First-principles data

At the r2SCAN on HSE06 geometries level, an interstitial Pt atom in elemental silicon-I (charge +1, spin 1/2, about C2h symmetry, nucleus: Si with 4 Si at 2.32 to 2.58 Å and 1 Pt at 2.39 Å, with the most spin, mean of 2 alike) (remark: probably depends on the cell's size; the isotropic part lacks core polarization) shows a ²⁹Si isotropic hyperfine coupling constant of -19.4 MHz and an axial component b of the ²⁹Si hyperfine tensor (A∥ = a + 2b) of -11.2 MHz. According to HSE06, P on N's site in β-Si3N4 (P63/m) (charge +1, spin 1/2, on the N site with 3 Si at a mean 1.73 Å, about C3h symmetry, nucleus: Si with 4 N at 1.72 to 1.73 Å, 4.38 Å from the atom with the most spin, mean of 6 alike) (remark: this charge is never the stable one; the isotropic part lacks core polarization) has a ²⁹Si isotropic hyperfine coupling constant of -0.60 MHz and an axial component b of the ²⁹Si hyperfine tensor (A∥ = a + 2b) of -0.23 MHz. According to HSE06, Mg on Si's site next to interstitial H in 4H-SiC (P63mc) (4H polytype, charge 0, spin 1/2, on the quasi-cubic site of Si, about C1 symmetry, nucleus: Si with 4 C at 1.85 to 1.89 Å, 1.85 Å from the atom with the most spin, the lower in isotropic coupling's size of 2 such) (remark: the isotropic part lacks core polarization) has a ²⁹Si isotropic hyperfine coupling constant of 25.9 MHz and an axial component b of the ²⁹Si hyperfine tensor (A∥ = a + 2b) of -0.30 MHz. At the PBEsol on HSE06 geometries level, Si-site C paired with Si-site C in α-quartz silicon(IV) oxide (charge +1, spin 1/2, about C1 symmetry, nucleus: Si with 4 O at 1.60 to 1.66 Å, 1.66 Å from the atom with the most spin) (remark: the isotropic part lacks core polarization) shows a ²⁹Si isotropic hyperfine coupling constant of 40.4 MHz and an axial component b of the ²⁹Si hyperfine tensor (A∥ = a + 2b) of -0.82 MHz.